Calculated properties

Sr5AgO6 (space group No. 12), (010) slab, 10.5 Å slab
functional: r2SCAN+D4
surface energy γ: 1.31 J/m²

La3NPBi (space group No. 11), (010) slab, 8.6 Å slab
functional: GGA-PBEsol
surface energy γ: 0.95 J/m²

Hf2FeIn (space group No. 123), (110) slab, 10.7 Å slab
functional: HISS
remark: doubtful: it includes the strain energy of another functional's geometry
surface energy γ: 1.82 J/m²

Ag2V3S6Se (space group P-62m), (10-10) surface, 4.7 Å film
functional: GGA-PBEsol
surface energy γ: 1.17 J/m²

Sr8Ag (space group I4/mmm), (100) surface, 13.7 Å film
functional: MACE-MPA-0 (machine-learned potential)
surface energy γ: 0.23 J/m²

CuInS2 (space group Pna21), (010) surface, 11.6 Å film
functional: GGA-PBEsol
surface energy γ: 0.48 J/m²

RhPdNiAl (space group No. 216), (110) slab, 4.2 Å slab
functional: HSE12s
remark: doubtful: it includes the strain energy of another functional's geometry
surface energy γ: 1.16 J/m²

Zr4Ta2C5 (space group C2/m), (110) surface, 9.3 Å film
functional: r2SCAN+D3(BJ)-ATM
surface energy γ: 3.01 J/m²

ZrTiMo2C4 (space group No. 12), (010) slab, 4.6 Å slab
functional: LDA
remark: doubtful: it includes the strain energy of another functional's geometry
surface energy γ: 3.37 J/m²

FeCoPdNi (space group No. 99), (110) slab, 5.4 Å slab
functional: EAM (force field)
surface energy γ: 1.77 J/m²

Y2RhGa3 (space group No. 194), (10-10) slab, 14.2 Å slab
functional: vdW-DF2
remark: doubtful: it includes the strain energy of another functional's geometry
surface energy γ: 0.71 J/m²

Ba8La (space group No. 139), (100) slab, 6.3 Å slab
functional: r²SCAN
surface energy γ: 0.39 J/m²